[PBEsol on r2SCAN geometries] HfC [Fm-3m], Si diffusion by exchange with a vacancy, on the C sublattice, in a pair with one C vacancy (remark: not checked against measurements; activation energies built on it missed their lab check): migration barrier in all three dimensions = 3.00 eV, E_saddle,max (solute hops) − E_min (solute–vacancy pair) = 2.86 eV